Simulation summary

| formula | symmetry | theory | result |
|---|---|---|---|
| YAgTeSe | P21 | r2SCAN+rVV10 shifted to the HSE06 gap | calculated onset above band gap 0.59 eV; onset of direct absorption at 10 per μm 2.63 eV; direct absorption at 589 nm 1.9 per μm; efficiency of an ideal solar cell 0.5 μm thick by direct absorption 17.2 % |
| Nb2Ni3Si | R-3m | r²SCAN | magnetisation 0.42 T; spin polarisation at Fermi level 7 % |
| KTb2CuS4 | Cmcm | r²SCAN | mean electron effective mass 0.65 m_e |
| CrNi9Si2 | P4/mmm | r²SCAN | resistivity times mean free path along worst axis 27.4 ×10⁻¹⁶ Ω m²; spin polarisation of current 16 % |